First-principles data

TlLuW2O8 (P-3m1, #164) by r2SCAN+rVV10 → E_f -2.5 eV/atom
rhombohedral KIO3 by r2SCAN+rVV10 → pressure derivative of the average refractive index (dn/dP) 45.12 10⁻³ per GPa, maximum stress-optic coefficient 40.75 per TPa, highest AO figure of merit for longitudinal acoustic waves 109.7 10⁻¹⁵ s³/kg, Brillouin figure (n⁷p²/ρv)_max 2235.1 10⁻⁹ m² s/kg
NbO(PO4) (P4_2/mbc, #135) by r²SCAN → low-frequency dielectric constant 8
YTh3 (R-3m, #166) by GGA-PBEsol → E_f 0.0 eV/atom
Zr3HgN (Pm-3m, #221) by the learned potential PET-MAD, at its own relaxed structure and not DFT's → equilibrium volume predicted by a machine-learned interatomic potential 18.11 Å³ per atom, MLIP formation energy (MLIP-relaxed structures) -0.962 eV/atom, MLIP energy above competing phases (MLIP-relaxed structures) 27 meV/atom
BaGeH (Cmcm) by r2SCAN+rVV10, from the optical spectrum → free-carrier plasma energy 3.01 eV
Ho3SbO3 (C2/m, #12), temperature: 300 by Boltzmann equation in PET-OMat, on a structure that the potential relaxed and DFT didn't → κ_C/(κ_P + κ_C) at 300 K (phonon BTE, ML potential) 15 %, four-phonon scattering fraction for heat-carrying phonons at 300 K (BTE, MLIP) 18 %, Λ_50 at 300 K (phonon BTE, MLIP) 13.8 nm, aa component of the lattice thermal conductivity tensor at 300 K (phonon Boltzmann equation, ML interatomic potential) 1.31 W m-1 K-1, b-axis lattice thermal conductivity at 300 K (machine-learned interatomic potential, phonon BTE) 2.29 W m-1 K-1, lattice thermal conductivity along the c axis at 300 K (BTE, MLIP) 1.27 W m-1 K-1
Ca2ScSbO6 (P21/c) by G0W0 with spin-orbit coupling → calculated electronic band gap 6.7 eV
Na3In5Si8O24 (C2, #5) by r2SCAN+rVV10 → crystallographic density D_x 4.40 g/cm^3, energy above the convex hull of competing phases 41 meV/atom, cohesive energy 5.68 eV/atom
SrAlSi3 (I4mm, #107) by GGA-PBEsol → shear modulus of elasticity 23 GPa, Young's modulus E 62 GPa
LiNbPtZn (F-43m, #216) by r²SCAN (remark: without LO-TO splitting) → highest optical phonon frequency at Γ 409 1/cm
CdSb2O4 (C2/m, #12) by HSE → calculated smallest valence-to-conduction band separation at the same k-point 3.49 eV
LiBe2BS4 (Pmn21) by a switching path (energies and Berry phases in r2SCAN) → intrinsic coercive electric field E_c 61.6 MV/cm
Lu2BiSbS6 (R3) by r2SCAN+D4 → crystallographic density D_x 5.77 g/cm^3
TbAl4 (Imma, #74) by PBEsol, at 300 K with vibrations → atomic volume at 300 K with phonon contributions (PBEsol) 18.90 Å³ per atom
Hf2BeSiTe (P-6m2, #187) by r²SCAN → magnetic moment 0.0 Bohr magnetons per atom
Cs4ZrTe3Se (P21/m) by HSE → calculated smallest valence-to-conduction band separation at the same k-point 3.09 eV
Mg3V2O8 (Cmce) by HSE → calculated smallest valence-to-conduction band separation at the same k-point 4.97 eV [measured: optical gap = 3.85 eV (fundamental absorption boundary, optical absorption)]
NaSnBr3 (R3c, #161) by r2SCAN+rVV10 → crystallographic density D_x 3.91 g/cm^3, energy above the convex hull of competing phases 32 meV/atom, cohesive energy 3.00 eV/atom
Li2ZrBr6 (P-31m, #162) by r2SCAN, of the electrons alone → n_max − n_min 0.094, refractive index (RI) 1.932
Pd2AsI2 (R3m, #160) by r2SCAN+rVV10 → E_f -0.3 eV/atom
MoSeS (P6_3mc, #186) by r²SCAN → electronic part of the relative permittivity at the r²SCAN level 13.17
LaGe (Cmcm, #63) by r2SCAN+rVV10 → cell volume per atom 27 Å³ per atom
Si12O23 (C2, #5) by r²SCAN → crystallographic density D_x 2.20 g/cm^3, energy above the convex hull of competing phases 28 meV/atom, cohesive energy 6.42 eV/atom
Zr2Be3Si (Pmmn, #59) by r²SCAN → r2SCAN resistivity of a square wire of width 8 nm at 300 K 40.5 μΩ cm
YMg3Al5Si3N12 (P1, #1) by r2SCAN, for one domain at 0 K → abs(d_33) 7.5 pC/N
Pt4SiH2 (P4/mmm, #123) by r²SCAN → crystallographic density D_x 15.63 g/cm^3, cohesive energy 4.90 eV/atom, D(E_F) 0.25 per eV per atom
Sn(NH2)F (P2_1/m, #11) by HSE06+D3 → E_f -0.9 eV/atom
AuPH2 (R32, #155) by r2SCAN+rVV10 → E_f 0.0 eV/atom
YOSe (P4/nmm, #129) by r²SCAN → E_f -2.7 eV/atom
RbH2PO2 (Imm2) by HSE → magnetic moment 0.0 Bohr magnetons per atom
Cs12Zr6AsF33 (P1, #1) by r2SCAN, of the electrons alone, at long wavelengths → refractive index (RI) 1.618, n_max − n_min 0.210